| Compound | Space group | System | Theory | Remark | Result |
|---|---|---|---|---|---|
| SiO2 | Cc | - | SCAN+rVV10 | doubtful | hole conductivity effective mass (directional harmonic mean) 2.366 mₑ |
| Hf3Zr2CrN6 | P2/m | +2% uniaxial strain along [100] | GGA-PBEsol | - | V/N 11 A^3/atom |
| PuCl3 | P63/mmc | - | r²SCAN | doubtful; without LO-TO splitting | maximum zone-center phonon frequency (no LO-TO splitting) 275 cm⁻¹ |
| ordered NaSe₀.₅S₀.₅ | P6₃mc | - | DSH | - | calculated band gap 2.5 eV |